Simulation summary

LiLa2O2(AsO4) [P-1]; HSE06; calculated E_gap 5.28 eV
KAu5 [P6/mmm, No. 191]; r²SCAN; line resistivity at 8 nm linewidth and 300 K (square cross-section, r2SCAN) 18.6 μΩ cm
(NF3)(CF4) [Pc, No. 7]; HSE06; calculated min. direct gap 9.26 eV
(231) YW4C4 surface [I4/m, No. 87]; r²SCAN; electron work function 4.05 eV
Ni5Be4Si2 [P-3m1, No. 164]; r²SCAN; magnetic moment 0.00 μB per atom
Ta2WSi6 [I4/mmm]; r²SCAN+rVV10; volume 14.0 Å3/atom
CsInSb2As2 [C222_1, No. 20], temperature: 600, bands: hse06, carriers: electrons, doping: 19; phonons at Γ and the response to a field (r²SCAN+rVV10); static dielectric constant εs (AMSET input) 11.3; effective polar optical phonon energy 12 meV
RaSnF6 [R-3, No. 148]; r²SCAN; calculated density 6.16 g/cc; energy above the convex hull of competing phases -126 meV atom⁻¹; cohesive energy of the solid 4.60 eV atom⁻¹
(112) Pd8Pt2Ga surface [C2/m, No. 12]; r²SCAN; γ_surf 1.53 J/m^2
NaTeO3 [R3, No. 146]; r²SCAN; heat of formation -1.32 eV atom⁻¹
Ge2Nb4O11S [Pc, No. 7]; r²SCANh; heat of formation -2.37 eV atom⁻¹
HfNbC2 [P63/mmc]; r²SCAN; heat of formation -0.79 eV atom⁻¹
Na3SnBi2 [P4/mmm, No. 123]; r²SCAN+rVV10; heat of formation -0.32 eV atom⁻¹
CuV2O6 [P-1]; r²SCAN+U; calculated min. direct gap 2.35 eV
(0001) InGaTeSe surface [R3m, No. 160]; r²SCAN; γ_surf 0.04 J/m^2
HfMo2 [Fd-3m]; r²SCAN, from the Fermi surface; average unscreened plasma frequency 5.12 eV